Within PBE, N6Nb2Ta3V (No. 6) (under biaxial strain of -2% in the (100) plane) is found to have a DOS within ~0.4 eV of E_F of 0.118 states/eV per atom, a strain energy of 19.29 meV atom⁻¹ and a mean in-plane normal stress in the tension-positive convention of -14.82 GPa. CdCuSSe (R3m) was studied in PBEsol, where its DOS within ~0.4 eV of E_F equals 0.533 states/eV per atom.